Simulation summary

Q: What does PBEsol ΔSCF on r2SCAN+rVV10 geometries give for a surface Hf atom (bonded to 5 O; 0.8 Å below the surface's top heavy atom) of bare amorphous HfO2 substrate (remark: its lab check passed, but had no case like this; one small patch, and a learned potential made the glass; its calibration, in a metal, may not carry over; less sure for a transition metal in a compound)?
A: The Hf 4f7/2 CEBE (vs. vacuum, calibrated to one measured line) is 21.03 eV.

Task: estimate the r2SCAN ΔSCF on r2SCAN+rVV10 geometries result for a Hf atom (in C2H8GaHfO3; bonded to 3 O, and to 2 O of the surface) of the adsorbed product of the step Hf-O-H* + GaMe3 → Hf-O-GaMe2* + CH4 (earlier: HfCl4 binds at O-H and loses Cl as HCl, then H2O replaces the grafted group's Cl with OH, releasing HCl (three times)) on α-cristobalite SiO2(101) slab with single (Q3) silanols at a coverage of 4.9 nm⁻² (coverage 0.61 × 10¹⁴ cm⁻²) (remark: its lab check passed, but had no case like this; its calibration, in a metal, may not carry over; the product may have lower forms; less sure for a transition metal in a compound).
Answer: Hf 4f7/2 BE (vs. E_vac of the adsorbate-free surface, one-point calibration to experiment) 22.63 eV

Task: estimate the HSE06 ΔSCF on r2SCAN+rVV10 geometries result for a Hf atom (in C9H24HfN3; bonded to 3 N, H and 2 C, and to N of the surface) of the adsorbed product of the step Hf(NEtMe)4 → Hf(NEtMe)3* + NEtMe* on adsorbate-free β-Si3N4(0001) (coverage 0.67 × 10¹⁴ cm⁻²) (remark: its lab check passed, but had no case like this; the surface is metastable, as it has a lower form; its calibration, in a metal, may not carry over; the product may have lower forms; less sure, as electrons probably drifted into a level that the hole pulls down; less sure for a transition metal in a compound).
Answer: Hf 4f7/2 BE (vs. E_vac of the adsorbate-free surface, one-point calibration to experiment) 22.79 eV

Q: What does PBEsol ΔSCF on r2SCAN+rVV10 geometries give for a Hf atom (in C9H24HfN3; bonded to 3 N, and to Si of the surface) of the adsorbed product of the step Si-H* + Hf(NEtMe)4 → Si-Hf(NEtMe)3* + HNEtMe on Si(100)-(2×1):H with H–Si–Si–H dimers (coverage 0.85 × 10¹⁴ cm⁻²) (remark: its lab check passed, but had no case like this; its calibration, in a metal, may not carry over; the product may have lower forms; less sure for a transition metal in a compound)?
A: The Hf 4f7/2 BE (vs. E_vac of the adsorbate-free surface, one-point calibration to experiment) is 19.78 eV.

Q: What does RPBE ΔSCF on r2SCAN+rVV10 geometries give for a Hf atom (bonded to 4 N, and to Mo of the surface) of intact adsorbed Hf(NMe2)4 on pristine molybdenum (110) substrate (coverage 0.89 × 10¹⁴ cm⁻²) (remark: its lab check passed, but had no case like this; its calibration, in a metal, may not carry over; less sure for a transition metal in a compound)?
A: The Hf 4f7/2 XPS peak position on a Fermi-referenced binding-energy scale calibrated with one measured line is 15.01 eV.

Task: estimate the HSE06 ΔSCF on r2SCAN+rVV10 geometries result for a Hf atom (bonded to 4 Cl and H) of intact adsorbed HfCl4 on Si0.5Ge0.5(100)-(2×1), with one H on each dimer atom (coverage 0.82 per nm²) (remark: its lab check passed, but had no case like this; one random arrangement of the alloy; its calibration, in a metal, may not carry over; less sure, as electrons probably drifted into a level that the hole pulls down; less sure for a transition metal in a compound).
Answer: Hf 4f7/2 BE (vs. E_vac of the adsorbate-free surface, one-point calibration to experiment) 22.35 eV